DFT results

HSE06+SOC gives conduction-band electrons in CaGaB3O7 (Cmme) a S (900 K, doping 1e+18 cm⁻³) of -570 μV K⁻¹, a S (900 K, doping 1e+19 cm⁻³) of -373 μV K⁻¹ and a S (900 K, doping 1e+20 cm⁻³) of -186 μV K⁻¹.
r2SCAN and r2SCAN+rVV10 gives monocarbonate AFm (Ca4Al2(CO3)(OH)12·5H2O) (remark: signs depend on the cell's orientation) a lattice-mediated part of the Pockels coefficient r53 of 0.28 pm/V, a lattice-mediated part of the Pockels coefficient r11 of -0.06 pm/V, a lattice-mediated part of the Pockels coefficient r61 of -0.18 pm/V, a lattice-mediated part of the Pockels coefficient r12 of -0.15 pm/V, a lattice-mediated part of the Pockels coefficient r52 of -0.22 pm/V and a lattice-mediated part of the Pockels coefficient r22 of -0.21 pm/V.
r²SCAN gives Ba2ErCu3O6 (P4/mmm) an rms displacement of O along c at 298 K of 0.108 Å and a u_rms,⊥c(O, 298 K) of 0.088 Å.
r2SCAN+SOC predicts that Rb7Au5O2 (Immm) (remark: The undoped crystal's own electrons and holes change the coefficient by 10 μV/K or more up to 10¹⁸ per cm³ at 600 K and up to 10²⁰ at 900 K, and the second set's often at heavier doping and lower temperature too. Those values, of which some even have their sign reversed, hang on the gap, and on giving electrons and holes the same relaxation time. r2SCAN usually makes a gap too narrow) has an intrinsic a-axis conductivity normalised by the relaxation time τ at 600 K of 0.0075 ×10¹⁸ per Ω m s, an intrinsic a-axis conductivity normalised by the relaxation time τ at 900 K of 0.13 ×10¹⁸ per Ω m s, an intrinsic σ/τ along b at 600 K of 0.015 ×10¹⁸ per Ω m s, an intrinsic σ/τ along b at 900 K of 0.24 ×10¹⁸ per Ω m s, an intrinsic c-axis conductivity normalised by the relaxation time τ at 600 K of 0.0058 ×10¹⁸ per Ω m s and an intrinsic c-axis conductivity normalised by the relaxation time τ at 900 K of 0.091 ×10¹⁸ per Ω m s.
r²SCAN gives MnThSe3 (Cmcm) (at 300 K) a lattice thermal conductivity along the a axis within a single 100 nm grain of 0.91 W/(m K), an intragranular κ_lat along the b axis (grain size 100 nm) of 0.62 W/(m K) and a c-axis lattice thermal conductivity of a single 100 nm grain of 1.3 W/(m K).
r²SCAN predicts that NaYP2S6 (P-1) has a V/N of 22.7 Å³/atom.
r²SCAN predicts that CaLuO(BO3) (Pnma) (at 300 K) has a lattice component of thermal conductivity (κ_l) of 2.9 W/(m K), a κ_L (isotopically pure) of 3.0 W/(m K), a lattice thermal conductivity at a grain size of 100 nm of 2.1 W/(m K), a thermal diffusivity of the lattice of 1.2 mm²/s, a constant-volume heat capacity of 2.35 MJ/(m³ K) and a heat-capacity-weighted relative anharmonic linewidth (% of phonon frequency) of 3.4.
PBEsol+SOC gives RhHf2N2 (I4/mmm) a T_c using a Morel–Anderson pseudopotential μ* of 0.10 of 0.25 K and a T_c using a Morel–Anderson pseudopotential μ* of 0.16 of 0.00 K.